DFT results

Compound & Space group & Method & Result \\
\hline
MgGaAlSe3Te & P1 & HSE06 & shear modulus (VRH average) 19.51 GPa; VRH Young's modulus 49.48 GPa; Poisson's ratio from the Hill-averaged bulk and shear moduli 0.268; longitudinal sound velocity v_l (polycrystalline) 3.818 km/s; polycrystalline transverse sound velocity 2.148 km/s; Debye temperature from elastic wave velocities 236.5 K \\
Ca6 Mg2 N1 & Fm3̄m, #225 & PET-OMat-S (machine-learned potential) & shear modulus (VRH average) 10.66 GPa; VRH Young's modulus 28.17 GPa; C11 31.95 GPa; C12 23.33 GPa; C44 19.22 GPa; Poisson's ratio from the Hill-averaged bulk and shear moduli 0.321 \\
Ga1 In1 Se3 & P2₁/m, #11 & rVV10 & shear modulus (VRH average) 9.18 GPa; VRH Young's modulus 24.73 GPa; Poisson's ratio from the Hill-averaged bulk and shear moduli 0.347 \\
Ca1 La1 Se2 & P4/mmm, #123 & SevenNet-0 (machine-learned potential) & shear modulus (VRH average) 21.48 GPa; VRH Young's modulus 57.13 GPa; C11 84.50 GPa; C12 59.58 GPa; C13 24.92 GPa; C33 116.0 GPa \\